DFT results

DFT-r2SCAN gives the (100) surface of strontium dysprosium oxide (SrDy2O4) (Fd-3m) (remark: may be polar) a specific surface energy of 1.52 J m-2.

r²SCAN+U predicts that magnesium vanadium tungsten oxide (Mg2VWO6) (P1) has an enthalpy of formation of -2.59 eV per atom.

r²SCAN+rVV10 predicts that WC-type HfS (P-6m2) has a modulus of elasticity in shear of 104 GPa and a Young modulus of 257 GPa.

DFT-HSE06 predicts that barium silicide (Ba2Si) (Pnma) has a calculated direct gap E_g^dir of 0.33 eV, a D_calc of 4.34 g/cm^3 and a decomposition energy ΔE_d (compound minus competing phases) of -33 meV/atom.

r²SCAN, harmonic predicts that Al1 B2 Bi1 O6 (C2) has a lowest optical phonon frequency ω_opt(Γ) in r2SCAN (< 0 if imaginary) of 113 cm-1, a maximum Γ-point phonon frequency ω_max (r²SCAN, no non-analytic term correction) of 1449 cm-1, a lowest r2SCAN phonon frequency at zone-boundary points q = G/2 (negative if imaginary) of 22 cm-1, a r2SCAN imaginary soft-mode frequency (most negative value, 0 if none) of 0 cm-1, a r²SCAN maximum phonon frequency ω_max of 1492 cm-1 and a phonon DOS centroid (r2SCAN) of 541 cm-1.

r²SCAN+rVV10 gives NaGdBi intermetallic (I4/mmm) an enthalpy of formation of -0.58 eV per atom.

r²SCAN+rVV10 predicts that the (110) surface of Hg8In intermetallic (I4/mmm) has a workfunction of 4.35 eV.

DFT-r2SCAN predicts that the (111) surface of Ti2MnB2 (P4/mbm) (no spin) has a workfunction of 4.17 eV.